DFT results

[HSE06] hexagonal Mg3BN3, Cr(B) defect, 1-in-8 replacement: substitution energy = 4.01 eV
[WC] monoclinic Mg2Y3Au2AgIn (Cm), Pt(Au) defect, 1-in-6 replacement (remark: doubtful: it includes the strain energy of another functional's geometry): substitution energy = -0.72 eV